Simulation summary

## Ni5Pd3B4 (space group Cm)
optB88-vdW results
density of states within about 0.4 eV of the Fermi energy: 0.445 states/eV per atom

## Ag4CuAl3 (space group P2/m), neutral Ag vacancy (next to 4 Ag, 4 Al and 4 Cu), 32-atom cell
HISS results
density of states within about 0.4 eV of the Fermi energy: 0.215 states/eV per atom